DFT results

compound; space group; system; functional; DOS near E_F (about ±0.2 eV) [states/eV per atom]; ⟨v_F⟩ [10⁵ m/s]; direction-averaged Drude plasma frequency [eV]; basal-plane Drude plasma energy ħω_p [eV]; free-carrier plasma energy in the c direction [eV]; ρ × λ (directional average) [10⁻¹⁶ Ω m²]; expt.
4H-metallic silver; P6₃/mmc; ε_biax = -3% in the (0001) plane; r2SCAN meta-GGA; 0.256; 14.72; 9.376; 9.463; 9.200; 8.368; unstrained Ag (Fm-3m): plasma energy 9.2 eV (Drude fit with constant interband permittivity), plasma energy 8.81 eV, plasma energy 9 eV (approximate, Drude plasma energy)